At the r²SCAN + Boltzmann transport with a constant mean free path level, Bi2Rh (P-1) (r2SCAN-relaxed structure, a < b < c) (remark: this method missed its lab check; without dispersion, so weakly bound layers or chains may lie too far apart; a component's sign depends on the scattering that is assumed; the bands' parts of the mean Hall coefficient nearly cancel, so unequal scattering could change even its sign) shows a low-field ordinary Hall constant at 295 K, averaged over field directions (positive if hole-like) of 9.45 ×10⁻¹⁰ m³/C.